Simulation summary

Calculations on Pd3BrCl5 (#8) with r²SCAN+rVV10 yield a calculated VBM–CBM gap of 0.84 eV. With PBE, we obtain for DyMg3 (Pm-3m) a ΔHf of -0.05 eV atom⁻¹. Calculations on Zr6N6I3Cl5 (P1) with r²SCAN+rVV10 yield an atomic volume of 22.4 Å³/atom. Calculations on LiCl·6H2O (I-4) with r²SCAN+D3 yield a magnetic moment per atom of 0.00 Bohr magnetons per atom.